Simulation summary

Q: What does r2SCAN on r2SCAN+rVV10 geometries give for a C atom (in C2H5; bonded to 2 H and C, and to 2 Ru of the surface) of the adsorbed product of the step ZnEt2 → ZnEt* + Et* on Ru(0001), with a quarter layer of O in hcp hollows (2×2) (coverage 0.99 per nm²) (remark: the product may have lower forms)?
A: The C Bader charge (ground state) is -0.22 e, the Bader charge on core-ionised C, counting the hole's positive charge is -1.11 e and the ΔN_Bader of the adsorbate (core-hole state minus ground state, overestimates charge transfer) is 0.73.

Q: What does r2SCAN on r2SCAN+rVV10 geometries give for a C atom (bonded to H and 2 C) of intact adsorbed aniline on pristine RuAl (110) facet (coverage 1.00 per nm²)?
A: The C Bader charge (ground state) is -0.17 e, the Bader charge on core-ionised C, counting the hole's positive charge is -1.32 e and the ΔN_Bader of the adsorbate (core-hole state minus ground state, overestimates charge transfer) is 0.74.

Q: What does r2SCAN on r2SCAN+rVV10 geometries give for a C atom (in C2HF3O2; bonded to 2 O and C, and to Si of the surface) of reacted CF3COOH (inserted into a surface Si-Si bond) on (2×1)-reconstructed Si(100) surface with each dimer atom capped by one Cl (coverage 0.85 per nm²) (remark: other products may be lower)?
A: The C Bader charge (ground state) is 0.53 e, the Bader charge on core-ionised C, counting the hole's positive charge is -0.20 e and the ΔN_Bader of the adsorbate (core-hole state minus ground state, overestimates charge transfer) is 0.37.

Q: What does r2SCAN on r2SCAN+rVV10 geometries give for a C atom (bonded to 3 H and Al; one of 2 alike) of intact adsorbed AlMe2(OiPr) on 0.25 ML O(fcc)/Ir(111)-(2×2) (coverage 0.98 per nm²) (remark: at best metastable, as a reacted form is lower)?
A: The C Bader charge (ground state) is -0.69 e, the Bader charge on core-ionised C, counting the hole's positive charge is -1.36 e and the ΔN_Bader of the adsorbate (core-hole state minus ground state, overestimates charge transfer) is 0.27.